Computed values

* fluorite CaF2, lanthanum on the calcium site adjacent to a vacancy on the fluorine sublattice, charge state 0: r2SCAN meta-GGA (remark: such values missed their lab check, which had only other elements) initial-state F 1s core-level binding-energy shift relative to the perfect crystal, averaged over 3 atoms 2.4 Å from the defect center 0.42 eV, initial-state Ca 2p core-level binding-energy shift relative to the perfect crystal, averaged over 3 atoms 2.9 Å from the defect center -0.31 eV, initial-state F 1s core-level binding-energy shift relative to the perfect crystal, averaged over 3 atoms 3.0 Å from the defect center 0.48 eV, initial-state F 1s core-level binding-energy shift relative to the perfect crystal, averaged over 3 atoms 3.6 Å from the defect center -0.14 eV, initial-state shift in F 1s core-electron binding energy (ΔCEBE) from its perfect-crystal value, for a single atom 3.7 Å from the defect center 0.33 eV, initial-state F 1s core-level binding-energy shift relative to the perfect crystal, averaged over 2 atoms 4.0 Å from the defect center -0.04 eV